Computed values

Formula & Space group & Case & Method & Remark & Top optical phonon [cm⁻¹] \\
\hline
NiAuSn & I4/mmm & +1.5% uniaxial strain along [100] & DFT (r2SCAN) & without LO-TO splitting & 197 \\
ZrAuRh & I4mm & - & DFT (r2SCAN) & without LO-TO splitting & 183 \\